Computed values

ωB97X-D3(BJ) run on gaseous BCl(NEtMe)⁺, singlet, cation of: chloro(ethylmethylamido)boron finished: B partial atomic charge (Hirshfeld) = 0.38 e, Cl partial atomic charge (Hirshfeld) = 0.19 e, Hirshfeld charge on the NEtMe ligand = 0.42 e
ωB97X-D3(BJ) run on gaseous BHCl2⁻, doublet, anion of: dichloroborane finished: B partial atomic charge (Hirshfeld) = -0.23 e, H partial atomic charge (Hirshfeld) = -0.13 e, Hirshfeld charge q(Cl) per atom = -0.32 e, integrated spin density on the B atom (Hirshfeld partitioning) = 0.71, integrated spin density on the H atom (Hirshfeld partitioning) = 0.06, integrated spin density on each Cl atom (Hirshfeld partitioning) = 0.11